Computed values

At the ωB97M-V/SMD//B3LYP-D4 level, the cleavage of the Si-N bond in Si(NH2)F2-N(SiH3)2 (a Si3N4 model cluster) by aqueous F⁻ (3 additional explicit water molecules, 1 M etchant, associative mechanism) (remark: this method missed its lab check; probably overstates the barrier, as another protonated group would leave first; ωB97M-V's Si-N barriers are far below those from measured etch rates) shows a ΔG‡ at 25 °C (maximum rise in G from the reactants or any prior minimum) of 71.6 kJ/mol and a per-bond log10 TST rate (rate in s⁻¹) for 1 M etchant at T = 25 °C of 0.3.